DFT results

We ran DFT (PBEsol) on interstitial O at the metastable form of the Σ5 (310)[001] symmetric tilt grain boundary in θ-CuAl2 (one solute atom per 0.91 nm²) (remark: not checked against measurements; a lower structure may exist) and found that its E_seg at the most stable site, relative to a bulk CuAl2 interstitial site (negative = bound) is -0.28 eV.